Formula	Symmetry	System	Method	Remark	Enthalpy of formation [eV per atom]
Y₂AgAuS₄	Pm	-	r2SCAN meta-GGA	-	-1.5
CaSnS₂	P4/nmm	starting structure Pmn2_1	DFT-LDA	-	-1.5
MgYZnGe₂	P3m1	-	HSE06 hybrid DFT	-	-0.5
Ta4Nb3	R-3m	-	HSE06 hybrid DFT	-	0.0
LiCO₃	R3̄c	-	SevenNet-0 (machine-learned potential)	-	-1.4
ordered Ge₀.₂₅Sn₀.₇₅	Cmme	-	SOGGA	-	0.1
ordered ZrIn₀.₅Al₀.₅	I4̄m2	-	rev-vdW-DF2	-	-0.3
ordered Ba₀.₅Ca₀.₅S	R3̄m	-	r2SCAN-L	-	-2.3
CsInSe₂	C2/c	-	r2SCAN+D3(BJ)-ATM	doubtful: it includes the strain energy of another functional's geometry	-1.1
ordered Al₀.₅In₀.₂₅Ga₀.₂₅N	Amm2	-	DFT (PBEsol)	-	-0.9
Ga₄Al₂N₄SbP	Cm	-	PET-OMat-S (machine-learned potential)	-	-0.3
BaSrZnSb₂	Cmc2₁	-	PET-OMat-S (machine-learned potential)	-	-0.8
VNiSi	C2/m	-	SevenNet-0 (machine-learned potential)	doubtful: it relaxed to a cell whose proportions differ from the given one's by over 8%	-0.5
ordered Sr₀.₅Ca₀.₅Ag	P4/mmm	-	PET-OMAD-S (machine-learned potential)	-	-0.3
SnPb5SiC	I-4	-	AM05	doubtful: it includes the strain energy of another functional's geometry	0.7
Fr₃CsBr₄Cl₄	Amm2	-	HSE06 hybrid DFT	-	-1.4
LiLuTe₂	P3m1	-	DFT (PBEsol)	-	-1.2
Zr₂PdAl₃	R3̄m	-	DFT (PBEsol)	-	-0.7
ordered In₀.₂Ga₀.₄Al₀.₄N	Imm2	-	SG4	doubtful: it includes the strain energy of another functional's geometry	-0.7
NbZr₃N₄	Pmmm	-	HSE06 hybrid DFT	doubtful: it includes the strain energy of another functional's geometry	-1.6
K2ThPbSeS3	Pm	-	DFT (PBEsol)	-	-1.4
Sr₂TiPbO₆	C2/m	-	r2SCAN meta-GGA	-	-2.7
Rh₂B	Pnnm	-	SG4	-	-0.3
KGaSi	P6₃/mmc	-	PET-MAD-S 1.6 (machine-learned potential)	-	-0.2